DFT results

formula; symmetry; case; theory; remark; result
Zn4Pt2Ba; P42/mnm; (100) surface, film thickness 3.9 Å; MACE-MPA-0 (machine-learned potential); -; surface energy σ 0.92 J/m2
Mo6Ta5Hf; Immm; point defect O(i)⁰, 24-site supercell; hybrid DFT (HSE06); -; electronic density of states near the Fermi level (within about 0.4 eV) 0.607 states/eV per atom
La2Pd4ZnAl3; C222; Y substituting for La, 1 in 8; vdW-DF2; -; electronic density of states near the Fermi level (within about 0.4 eV) 0.690 states/eV per atom
Sr2PtAuAl12; I4/mmm; -; PBEsol+SOC; -; "electronic density of states near the Fermi level (within about 0.4 eV) 0.249 states/eV per atom; enthalpy of mixing ΔH_mix from the P4/mmm end members SrPtAl6 and SrAuAl6 -6.471 meV/atom"
WO2F2; -; nanosheet; DFT (r2SCAN); doubtful; "computed largest energy gap near the Fermi level 0.616 eV; computed gap between the highest occupied and lowest unoccupied levels 0.081 eV"
Th9Li18As16Se2; C2/m; closely spaced dopants; r²SCAN+D4; doubtful: it includes the strain energy of another functional's geometry; energy of the pair relative to the two isolated defects 0.116 eV
Mg4STe3; Pmn21; Se substituting for S, 1 in 4; r²SCAN+D4; -; ΔE_sub 0.44 eV
Cu6Pt; R-3m; (10-11) surface, film thickness 10.4 Å; DFT (r2SCAN); -; "mean nearest-neighbour distance 2.399 Å; slab thickness between the outermost nuclei 9.436 Å; minimum interatomic distance 2.308 Å"